compound  symmetry  system  functional  remark  bond length r(N–O) in the defect centre [Å]
α-Al2O3  R-3c  N on O's site next to Y on Al's site, charge +1, C1 symmetry  RPBE at r²SCAN's lattice  -  1.580
wurtzite ZnO  P63mc  N on O's site next to a vacancy of Zn, charge +1, C1 symmetry  HSE06 at r²SCAN's lattice  the defect's name may not fit its relaxed structure  1.225